Simulation summary

ScHfInN in P-6m2 by phonons alone in PBEsol, at 300 K, with spin-orbit coupling -> phonon-limited resistivity at 300 K, with spin-orbit coupling 12.48 μΩ cm, mean free path of electrons at 300 K, with spin-orbit coupling 17.8 nm
HgP2 in Pna2_1, No. 33 by r2SCAN+rVV10 -> bulk modulus 67 GPa
InGeTe3 in P-31m, No. 162 by r2SCAN+rVV10 -> volume 32.1 Å³ per atom
Zn3V2O8 in I-4, No. 82, temperature: 300 by Boltzmann equation in PET-MAD, on a structure that the potential relaxed and DFT didn't -> mean width of the phonons, as a share of their frequency, at 300 K by the Boltzmann equation in a learned potential 9.26 %
RaZnCl2F2 in Cmc2_1, No. 36 by r²SCAN -> volume 20.8 Å³ per atom
MnCl2 in Fd-3m by r2SCAN+U+rVV10 -> shear modulus 15 GPa, Young's modulus 37 GPa
Sr2Al3O6 in I-43m by HSE -> computed band gap 1.16 eV
Na2V3O7 in P-3, No. 147 by r2SCAN+U (remark: the magnetic order is undecided) -> largest atomic moment 0.73 μB, magnetisation 0.22 T